Calculated properties

orthorhombic ScIrZn<sub>2</sub> [Pmmn]; r²SCAN; minimum iridium–zinc bond distance d<sub>min</sub>: 2.67 angstrom; minimum scandium–zinc bond distance d<sub>min</sub>: 2.73 angstrom